DFT results

r2SCAN predicts that Hf1 Mg2 Zr2 in I4/mmm, no. 139 has a net magnetic moment μ of 0.00 μ_B/atom.
r2SCAN gives Li3Sc4Ni4Zn3Sb7 in Imm2 (gap: HSE06, wavelength: 193, thickness: 500) a theoretical Kane energy E_P of the lowest direct interband transition of 0.07 eV.
DD-r2SCANH with spin-orbit coupling predicts that Br5 Ca4 Sb1 in I4_1/amd, no. 141 has a DD-r2SCANH minimum direct gap minus fundamental gap of 0.00 eV.
r2SCAN gives zinc-blende CoSe a crystallographic density D_x of 5.44 g cm⁻³ and a cohesive energy per atom of 3.93 eV/atom. Experimentally, CoSe (P63/mmc) has a cohesive energy of 721 kJ/mol (heats of formation). Experimentally, CoSe (freboldite, P63/mmc) has a density of 7.56 g/cm³ (X-ray density).
r2SCAN gives Tc2N in P63/mmc a TDDFT absorption depth at 30.4 nm of 20.7 nm, a TDDFT absorption depth at 58.4 nm of 4.4 nm, a TD-DFT reflectivity R at λ = 30.4 nm of 0.38 % and a TD-DFT reflectivity R at λ = 58.4 nm of 31.0 %.
r2SCAN, for the best-conducting or the mean polarisation predicts that Ge2 N8 Ti5 in Cmmm, no. 65 (remark: above a zero of ε1 at 1.99 eV that is too damped to count) has a lowest plasmon energy for the most conductive or the average polarisation of 13.35 eV.
r2SCAN predicts that the (001) surface of Hf2Zr2CuHg in P4/mmm has a work function of 3.66 eV.
LDA gives Ac1 Sn3(331) surface in Pm-3m, no. 221 a work function of 3.70 eV.
r2SCAN gives the (331) surface of Sr6CBi2 in Fm-3m a surface energy γ of 0.56 J/m^2.
r2SCAN+rVV10 gives Ba1 P2 Sn2 in R-3m, no. 166 a crystallographic density D_x of 5.30 g cm⁻³, a cohesive energy per atom of 3.86 eV/atom and a total DOS at the Fermi energy of 0.014 per eV per atom.
r2SCAN+U, with HSE06's ε∞ predicts that Fe1 O4 V1 in C2/m, no. 12 has a maximum zone-center phonon frequency with LO-TO splitting of 1043 1/cm.
r2SCAN predicts that CdInAsTe in R3m has a cell volume per atom of 31.7 A^3/atom.
r2SCAN+U gives B2 Cr1 In1 O6(10-14) surface in R-3, no. 148 a surface energy γ of 1.06 J/m^2.
Boltzmann equation in r2SCAN gives In2 P12 Zn15 in C2/c, no. 15 (temperature: 300) an isotropic average of the lattice thermal conductivity at 300 K at the r2SCAN level of 0.67 W/m·K, a lattice contribution to the thermal conductivity along the least conducting axis at 300 K, calculated by solving the BTE with the r²SCAN functional of 0.50 W/m·K, a ratio of largest to smallest principal lattice thermal conductivity at 300 K from the phonon Boltzmann equation at the r²SCAN level of 1.51, a mean phonon Γ/ω at 300 K (r2SCAN BTE) of 7.09 % and an off-diagonal fraction κ_OD/κ_L at 300 K (BTE, r2SCAN) of 65.62 %.
r2SCAN gives monoclinic NaSbS2 a r2SCAN electronic dielectric constant of 7.34.
r2SCAN+U gives Rb4FeCrO8 in P21/m (remark: the magnetic order is undecided) a net magnetic moment μ of 0.14 μ_B/atom.
HSE06 predicts that Al7 As9 Ga2 in P6_3cm, no. 185 (carriers: electrons) has a minimum direct CB1–CB2 splitting near the CBM (HSE06, up to 5 eV) of 0.00 eV and a limited conduction-band DOS effective mass from HSE06 of 0.20 mₑ.
AMSET (on r2SCAN's bands) gives Bi1 Li1 S4 Si1 in P4/nbm, no. 125 (wavelength: 355, thickness: 2000, diameter: 80, bias: 5, gap: HSE06, bands: semilocal) an electron mobility in the photodiode of 15.1 cm²/Vs and a hole drift mobility in the photodiode of 2.2 cm²/Vs.
PBEsol gives Au2 Li2 Sb1 Sn1 in P-4m2, no. 115 a rigidity modulus of 17 GPa and a modulus of elasticity of 48 GPa.
r2SCAN+rVV10 predicts that Cd2 Mg1 Sb2 in P4_2/nmc, no. 137 has a crystallographic density D_x of 5.48 g cm⁻³, a formation energy ΔE_cp relative to the most competing phases of 17 meV per atom and a cohesive energy per atom of 2.20 eV/atom.
r2SCAN predicts that B3 Ir2 in P6_3/mmc, no. 194 (wavelength: 633, thickness: 10) has a minimum plasma frequency over polarization directions of 2.13 eV, a median-to-maximum ratio of the plasma frequencies along the three principal axes of 1, an optical reflectivity at a wavelength of 633 nm of 54 %, a plasmonic FOM (−Re ε/Im ε) at 633 nm of 0.02, a lightness in CIE L*a*b* colour space of 78 and an a* of -1.
PBEsol predicts that K1 Mo1 O3 in Pm-3m, no. 221 (compare: mixture) has an E_g (PBEsol) of 0.00 eV.
r2SCAN+rVV10 gives the (011) surface of Cd4SiAs4 in P21 (remark: perhaps lowered by a distortion) a surface energy γ of 0.62 J/m^2.
PBEsol predicts that HoScHg in Pnma has a cell volume per atom of 23.9 A^3/atom.